{"formula": "As in place of one Si atom 4.5 Å below the Si-terminated IrSi(011) surface", "case": "axes b < a < c", "xc": "rev-vdW-DF2", "remark": "a whole plane shifted sideways, so it may depend on the slab's size", "Δz of As from the topmost clean-surface atoms (positive outward) [Å]": -4.46, "displacement Δr of As from its nominal lattice site [Å]": 0.28, "shortest As–Ir distance [Å]": 2.46, "shortest As–Si distance [Å]": 2.84, "atoms-in-molecules (AIM) charge of arsenic [e]": 0.28, "maximal displacement magnitude among host atoms [Å]": 0.37}
{"formula": "As-substituted RuAl(100) (Al-terminated, one Al → As, site depth 2.8 Å)", "xc": "rev-vdW-DF2", "Δz of As from the topmost clean-surface atoms (positive outward) [Å]": -2.83, "displacement Δr of As from its nominal lattice site [Å]": 0.01, "shortest As–Ru distance [Å]": 2.53, "shortest As–Al distance [Å]": 2.92, "atoms-in-molecules (AIM) charge of arsenic [e]": -0.01, "maximal displacement magnitude among host atoms [Å]": 0.09}
{"formula": "As in place of one Al atom in the top plane of the Al/Rh-terminated RhAl(110) surface", "xc": "rev-vdW-DF2", "Δz of As from the topmost clean-surface atoms (positive outward) [Å]": 0.29, "displacement Δr of As from its nominal lattice site [Å]": 0.29, "shortest As–Rh distance [Å]": 2.58, "shortest As–Al distance [Å]": 3.02, "atoms-in-molecules (AIM) charge of arsenic [e]": -0.05, "maximal displacement magnitude among host atoms [Å]": 0.07}
{"formula": "As in place of one Si atom 0.3 Å below the Si-terminated C49-TiSi2(021) surface", "case": "axes a < c < b", "xc": "rev-vdW-DF2", "remark": "the real surface would probably be partly covered by its own adatoms", "Δz of As from the topmost clean-surface atoms (positive outward) [Å]": -0.19, "displacement Δr of As from its nominal lattice site [Å]": 0.08, "shortest As–Si distance [Å]": 2.54, "shortest As–Ti distance [Å]": 2.72, "atoms-in-molecules (AIM) charge of arsenic [e]": -0.68, "maximal displacement magnitude among host atoms [Å]": 0.06}
{"formula": "As-substituted ScSi(010) (Sc-terminated, one Sc → As, site depth 2.6 Å)", "case": "axes c < a < b", "xc": "rev-vdW-DF2", "Δz of As from the topmost clean-surface atoms (positive outward) [Å]": -3.31, "displacement Δr of As from its nominal lattice site [Å]": 0.68, "shortest As–Si distance [Å]": 2.34, "atoms-in-molecules (AIM) charge of arsenic [e]": -0.73, "maximal displacement magnitude among host atoms [Å]": 0.26}
{"formula": "As_Nb in NbSi2(10-12) (Si-terminated, site depth 3.3 Å)", "xc": "rev-vdW-DF2", "remark": "metastable, as a structure with a displaced host atom lies lower", "Δz of As from the topmost clean-surface atoms (positive outward) [Å]": -3.16, "displacement Δr of As from its nominal lattice site [Å]": 0.72, "shortest As–Si distance [Å]": 2.49, "shortest As–Nb distance [Å]": 2.80, "atoms-in-molecules (AIM) charge of arsenic [e]": -0.57, "maximal displacement magnitude among host atoms [Å]": 0.36}
{"formula": "As substituting for one Al atom at a depth of 2.7 Å in Al-terminated γ-TiAl(110)", "case": "indices in the basis of the four-atom cell's lattice vectors", "xc": "rev-vdW-DF2", "Δz of As from the topmost clean-surface atoms (positive outward) [Å]": -2.72, "displacement Δr of As from its nominal lattice site [Å]": 0.01, "shortest As–Al distance [Å]": 2.76, "shortest As–Ti distance [Å]": 2.80, "atoms-in-molecules (AIM) charge of arsenic [e]": -1.55, "maximal displacement magnitude among host atoms [Å]": 0.08}
{"formula": "As-substituted CoSi2(111) (Si-terminated, one Si → As, site depth 4.5 Å)", "xc": "rev-vdW-DF2", "Δz of As from the topmost clean-surface atoms (positive outward) [Å]": -4.53, "displacement Δr of As from its nominal lattice site [Å]": 0.01, "shortest As–Co distance [Å]": 2.32, "shortest As–Si distance [Å]": 2.73, "atoms-in-molecules (AIM) charge of arsenic [e]": -0.12, "maximal displacement magnitude among host atoms [Å]": 0.08}
{"formula": "As_Pt in PtSi(011) (Si-terminated, site depth 1.0 Å)", "case": "lattice constants ordered b < a < c, arsenic displaced from the site upon relaxation", "xc": "rev-vdW-DF2", "Δz of As from the topmost clean-surface atoms (positive outward) [Å]": 0.75, "displacement Δr of As from its nominal lattice site [Å]": 2.00, "shortest As–Si distance [Å]": 2.42, "shortest As–Pt distance [Å]": 2.63, "atoms-in-molecules (AIM) charge of arsenic [e]": -0.26, "maximal displacement magnitude among host atoms [Å]": 1.14}